We ran HSE06 at r²SCAN's lattice on the aluminum–oxygen complex (Al_Si–O_i) in c-Si (charge +1, C2v symmetry, local vibrational mode: the 3rd highest of 3) and found that its harmonic vibrational frequency (64-site supercell, single k-point) is 559 1/cm.

When the band of the symmetric Si-C stretch of CH3 bonded to Si (mixed with the motion of the slab's own bonds; one mode per cell) at the reacting site after the step O-H* + SiMe3(NMe2) → O-SiMe2(NMe2)* + CH4 on amorphous SiO2 with 4.1 OH per nm² (1.5 nm² cell) is calculated with rev-vdW-DF2 (remark: such values missed their lab check in r2SCAN+rVV10; one small patch, and a learned potential made the glass; the product may have lower forms; less sure, as it couples to atoms that were held), the harmonic vibrational frequency is 705 1/cm.